{"formula": "Y₄In₂O", "sg": "P2₁/m, monoclinic", "case": "+2% biaxial strain parallel to (001)", "xc": "DFT (r2SCAN)", "distance from Y to its farthest first-shell neighbor [Å]": 2.225, "ε_⊥ (normal to the (001) plane) [%]": -1.718}
{"formula": "Mn₇Pd₉", "sg": "I4/mmm, tetragonal", "xc": "BEEF-vdW", "remark": "not the ground state", "DOS within ~0.4 eV of E_F [states/eV per atom]": 0.443, "spin polarization around the Fermi energy [%]": -30.89, "largest on-site spin moment [Bohr magnetons]": 3.966}
{"formula": "Pb₅SnZnSe₇", "sg": "R3m, rhombohedral", "xc": "DFT (r2SCAN)", "mean atomic volume [Å^3/atom]": 27.8}
{"formula": "Mg₂GeO₄", "sg": "I4̄2d, tetragonal", "measured": "Mg2GeO4 (olivine, Pnma): density = 4.018 g/cm³ (298 K)", "xc": "DFT-PBEsol", "density [g/cc]": 3.638, "average nearest-neighbour interatomic distance [Å]": 1.826, "lattice parameter a [Å]": 7.109, "c [Å]": 6.692, "average of the 4 shortest interatomic distances from the Mg site [Å]": 1.978}
{"formula": "H₄Hg₂N₂BrCl", "sg": "Pmm2, orthorhombic", "case": "-1.2% biaxial strain parallel to (001)", "xc": "LAK", "electron band mass [m_e]": 0.49}
{"formula": "Co₄PdNi", "sg": "Cm, monoclinic", "xc": "PBEsol+DMFT", "maximum long-time d-shell magnetic moment in the paramagnetic phase [Bohr magnetons]": 1.178, "max. instantaneous d moment [Bohr magnetons]": 1.734, "mass enhancement m*/m": 2.683}
{"formula": "NdBiO₂Te", "sg": "P2₁/m, monoclinic", "xc": "MACE-MPA-0 (machine-learned potential)", "mean atomic volume [Å^3/atom]": 22.7}
{"formula": "β-acetonitrile (C2H3N)", "sg": "Cmc21", "case": "at 1 GPa", "xc": "G0W0+BSE", "electron–hole binding energy of the lowest direct excitonic state [eV]": 3.472, "excitation energy of the lowest-lying bright excitonic state [eV]": 7.121, "n_BSE(589 nm)": 1.576}
{"formula": "Nb₃SnS₅Se₃", "sg": "P3m1, trigonal", "case": "at 1 gigapascals", "xc": "GFN1-xTB (tight binding)", "remark": "doubtful: it relaxed to a cell whose proportions differ from the given one's by over 8%", "DOS within ~0.4 eV of E_F [states/eV per atom]": 0.867}
{"formula": "Fe3Pd5", "sg": "P4/mmm", "xc": "DFT-PBEsol", "total magnetic moment per atom [μB per atom]": 1.33}
{"formula": "L12 Ni₃Si", "case": "(110) in-plane biaxial strain of +2%, no out-of-plane cell relaxation", "xc": "MS2", "DOS within ~0.2 eV of E_F [states/eV per atom]": 0.584, "average electron speed at the Fermi level [10⁵ m/s]": 1.628, "E(ε) − E(0) [meV/atom]": 14.62, "mean in-plane stress (negative in compression) [GPa]": 10.54}
{"formula": "MnZn₂", "sg": "Pmn2₁, orthorhombic", "xc": "SevenNet-l3i5 (machine-learned potential)", "ΔE_f [eV atom⁻¹]": 0.01}